Computed values

[r²SCAN] rhombohedral MoO10Pu4 [#166]: magnetic moment per atom = 0.00 Bohr magnetons per atom
[r²SCAN+U] triclinic Eu2F8V [#2]: magnetic moment per atom = 1.36 Bohr magnetons per atom